At the r2SCAN+rVV10 level, Sr2PbGe2 (space group Cmmm, #65) shows a heat of formation of -0.65 eV per atom.

According to MACE-MPA-0 (machine-learned potential), Cr2Co3Ir3 (space group Fmmm) has a heat of formation of -0.08 eV per atom.

At the PBEsol+D3(BJ) level, silicon disulfide (SiS2) (space group P2_1/c, #14) (remark: doubtful: it includes the strain energy of another functional's geometry) shows a heat of formation of -0.77 eV per atom. In experiments on SiS2 (Ibam), the formation enthalpy is -250.6 kJ/mol, or -0.8658 eV/atom (298 K).

According to r²SCAN, Ag2SiS3 (space group Cmc21) has a heat of formation of -0.48 eV per atom.

According to GGA-PBEsol, TiVMoCo (space group P4mm, #99) has a heat of formation of -0.18 eV per atom.

At the r²SCAN level, Ca3Ir2Ge4 (space group C2/m, #12) shows a heat of formation of -0.71 eV per atom.

According to SevenNet-l3i5+D3(BJ) (machine-learned potential), In8Te2Se3S3 (space group Cm, #8) has a heat of formation of -0.47 eV per atom.

According to HSE, lead orthogermanate (Pb2GeO4) (space group Fddd, #70) has a heat of formation of -1.35 eV per atom.

At the PBEsol+D3(BJ) level, CsRbNa2Cd2O4 (space group C2, #5) (remark: doubtful: it includes the strain energy of another functional's geometry) shows a heat of formation of -1.25 eV per atom.

According to HSE, Sr3CaSn2O8 (space group Amm2) has a heat of formation of -2.45 eV per atom.

At the PET-MAD-S 1.6 (machine-learned potential) level, Zr3Pd4Sb4 (space group I-42m, #121) shows a heat of formation of -0.79 eV per atom.

At the vdW-DF3-opt1 level, LaZnAl (space group Pnma, #62) (remark: doubtful: it includes the strain energy of another functional's geometry) shows a heat of formation of -0.45 eV per atom.

According to r²SCAN, nickel trifluoride (NiF3) (space group R-3, #148) has a heat of formation of -1.95 eV per atom.

According to GGA-PBEsol, Sn2Ge8S2TeSe7 (space group Pm, #6) has a heat of formation of -0.27 eV per atom.

According to MS-B86bl, La6PtMg2 (space group P-62m) (remark: doubtful: it includes the strain energy of another functional's geometry) has a heat of formation of -0.29 eV per atom.

At the r2SCAN+D3(BJ) level, tribarium silicate (Ba3SiO5) (space group P-43m, #215) shows a heat of formation of -3.12 eV per atom.